DFT results

[DFT-PBEsol] TmCuGe (P63mc): spin polarisation near the Fermi level = -85.05 %, largest spin moment on one atom = 1.463 μB